First-principles data

Within PET-OMat-S (machine-learned potential), Zr₆CoIn₂ [P6̄2m] is found to have a ΔH_f of -0.27 eV/atom.

BaSr₂Au₃O₆ [C2/m] was studied in DFT (r2SCAN), where its ΔH_f equals -1.50 eV/atom.

Within DFT (LDA), Fe₂Te [P3̄m1] is found to have a ΔH_f of -0.04 eV/atom.

Within DFT-PBEsol, Ag₂InGaSeTe₃ [P1] is found to have a ΔH_f of -0.26 eV/atom.

Within DFT (r2SCAN), Nb₆CuAs₂ [P6̄2m] is found to have a ΔH_f of -0.33 eV/atom.

Fe₃Ni [Immm] was studied in DFT-PBEsol, where its ΔH_f equals 0.04 eV/atom.

Ga₂Al₁₀AsP₇Sb₄ [Cm] was studied in optPBE-vdW, where its ΔH_f equals -0.42 eV/atom.

Within OFR2, Zr₆ZnBi₂ [P6̄2m] (remark: doubtful: it includes the strain energy of another functional's geometry) is found to have a ΔH_f of -0.39 eV/atom.

Ca₈AuBi₅ [I4̄] was studied in DFT (LDA) (remark: doubtful: it includes the strain energy of another functional's geometry), where its ΔH_f equals -0.91 eV/atom.

Within SevenNet-l3i5 (machine-learned potential), Ti₅Ru₆Sb [Immm] is found to have a ΔH_f of -0.70 eV/atom.

Within SevenNet-0 (machine-learned potential), Y₃SbO₆ [R3̄] is found to have a ΔH_f of -2.91 eV/atom.

Within PET-OMat-S (machine-learned potential), CaZnGe [P63/mmc] is found to have a ΔH_f of -0.53 eV/atom.

HfV₂MoO₆ [R3] was studied in SCAN+rVV10 (remark: doubtful: it includes the strain energy of another functional's geometry), where its ΔH_f equals -2.63 eV/atom.

Ba₂H₂Br₃Cl [Pm] was studied in DFT-PBEsol, where its ΔH_f equals -1.84 eV/atom.

Ag₃TeSeS₂F [Cm] was studied in SevenNet-0 (machine-learned potential), where its ΔH_f equals -0.33 eV/atom.

Within rev-vdW-DF2, Hf₂TiSi₂ [C2/m] (remark: doubtful: it includes the strain energy of another functional's geometry) is found to have a ΔH_f of -0.68 eV/atom.

Within MACE-MPA-0+D3(BJ) (machine-learned potential), HfSn₂S₆ [C2/m] is found to have a ΔH_f of -0.91 eV/atom.

CuFeCoSnGe [Pmma] was studied in AM05 (remark: doubtful: it includes the strain energy of another functional's geometry), where its ΔH_f equals -0.13 eV/atom.

Within DFT-PBEsol, Co₄GaSe₈ [F4̄3m] is found to have a ΔH_f of -0.37 eV/atom.

CaZn₂Bi₂ [P3̄m1] was studied in hybrid DFT (HSE06) (remark: doubtful: it includes the strain energy of another functional's geometry), where its ΔH_f equals -0.38 eV/atom.

FeAg₅PdCu₂ [Fmm2] was studied in MACE-MPA-0 (machine-learned potential), where its ΔH_f equals 0.11 eV/atom.

Ti₆VRh₅ [Cmmm] was studied in r²SCAN+SOC (remark: doubtful: it includes the strain energy of another functional's geometry), where its ΔH_f equals -0.74 eV/atom.

Within vdW-DF, a 2D sheet of ScTaS₄ [P2/m] (1 ML) is found to have a ΔH_f of -1.51 eV/atom.

Ag₂SiTe₃ [Imm2] was studied in SCAN (remark: doubtful: it includes the strain energy of another functional's geometry), where its ΔH_f equals -0.04 eV/atom.

Hf₆PdGa₂ [P6̄2m] was studied in r²SCAN+SOC (remark: doubtful: it includes the strain energy of another functional's geometry), where its ΔH_f equals -0.45 eV/atom.

Experiment gives AuCu (phase not stated) a formation enthalpy of -4.46 kcal/mol (298.15 K). AuCu [Pm3̄m] was studied in DFT-PBEsol, where its ΔH_f equals -0.04 eV/atom.

La₃Pt₃P₂ [Cmcm] was studied in PET-OMAD-S (machine-learned potential), where its ΔH_f equals -1.29 eV/atom.

Within hybrid DFT (HSE06), InAlAsSb [R3m] is found to have a ΔH_f of -0.31 eV/atom.

Within DFT (r2SCAN), Mn5BeTe6 [Cm] (remark: not the ground state) is found to have a ΔH_f of -0.52 eV/atom.

Within DFT-PBEsol, CaBe₂N₂ [I4/mcm] is found to have a ΔH_f of -1.18 eV/atom.

Within r²SCAN+D3(BJ), HfZrVSe₆ [R3] is found to have a ΔH_f of -1.27 eV/atom.

Na₆LaLuAs₄ [C2/m] was studied in PBEsol+D3(BJ) (remark: doubtful: it includes the strain energy of another functional's geometry), where its ΔH_f equals -0.73 eV/atom.